Compound	Space group	System	Method	Volume [Å³ per atom]
AlInPSb	P3m1	-	PET-MAD-S 1.6 (machine-learned potential)	27.2
Al4PAs3	R3m	-1.5% biaxial strain in the (0001) plane	LDA	21.3